DFT results

crystal, space group, functional, result
(311)-oriented Laves phase Bi2Cs surface, -, r2SCAN+rVV10, surface formation energy 0.32 J m⁻²
(010)-oriented Sc5SbSe4 surface, Immm, r2SCAN meta-GGA, WF 3.01 eV